Simulation summary

InSc3Y2N6 (space group C2), V_Sc^{×} defect (site 3 of 3), 36-atom cell, from the pure elements; r2SCAN+D3(BJ)-ATM; E_f: 9.93 eV
InNa3P2O8 (space group C2/m), He_i^{×} defect, 42-atom cell, from the pure elements; HSE06 hybrid DFT (remark: doubtful: it includes the strain energy of another functional's geometry); E_f: 0.68 eV
Cu8AgNiPt2 (space group P2/m), Ni_Pt^{×} defect, 24-atom cell, from the pure elements; PET-OMat-S (machine-learned potential); E_f: 0.67 eV
BiPd5Mn (space group P4/mmm), Pd_Mn^{×} defect, 28-atom cell, from the pure elements; SevenNet-0 (machine-learned potential); E_f: 0.61 eV
Y2RuNi (space group Fm-3m), neutral Ru vacancy, 32-atom cell, from the pure elements; mBEEF (remark: doubtful: it includes the strain energy of another functional's geometry); E_f: 0.76 eV
Hf10PtSb5 (space group C2), neutral Sb vacancy (next to 10 Hf), 32-atom cell, from the pure elements; r2SCAN meta-GGA; E_f: 4.12 eV
Ca5Sr4Ba4 (space group P-1), Ca_Ba^{×} defect, 26-atom cell, from the pure elements; GGA-PBEsol; E_f: -0.02 eV
Al4Zn3PdCa2 (space group P-4m2), V_Al^{×} defect (site 1 of 3), 30-atom cell, from the pure elements; PET-OMat-S (machine-learned potential); E_f: 1.27 eV
Cd3Mg3S2Se4 (space group Cm), S_Se^{×} defect (site 2 of 4), 36-atom cell, from the pure elements; r2SCAN+rVV10; E_f: -0.37 eV
GaAgSe2O8 (space group C2/m), V_O^{×} defect (site 1 of 3), 48-atom cell, from the pure elements; r2SCAN meta-GGA; E_f: 0.99 eV
Al2Ga5InN8 (space group P-4m2), Al_i^{×} defect, 32-atom cell, from the pure elements; GGA-PBEsol; E_f: 5.59 eV
Al5RhY (space group P4/mmm), V_Al^{×} defect (12-fold site), 56-atom cell, from the pure elements; MACE-MPA-0 (machine-learned potential); E_f: 2.16 eV
thorium(IV) nitride (Th3N4) (space group R-3m), N_i^{×} defect, 28-atom cell, N-rich; GGA-PBEsol; E_f: 1.69 eV
Mg4Zn4S7Se (space group Pm), neutral S vacancy (site 2 of 7), 32-atom cell, from the pure elements; PET-MAD-S 1.6 (machine-learned potential); E_f: 4.38 eV
BaCaTa2O6 (space group P4/mmm), neutral O vacancy (2-fold site), 30-atom cell, from the pure elements; GGA-PBEsol (remark: doubtful: a label or description may not fit the structure that was computed); E_f: 5.37 eV
Pd2MoGe3 (space group Pmc21), Pd_Ge^{×} defect (next to 2 Ge, 1 Mo and 5 Pd), 24-atom cell, from the pure elements; HSE06 hybrid DFT (remark: doubtful: it includes the strain energy of another functional's geometry); E_f: 1.49 eV